GaYO₂Se in No. 99; PBEsol; volume per atom 16.2 Å^3/atom
SnZnZr₆ in No. 200; HSE06; theoretical band-gap energy 0.00 eV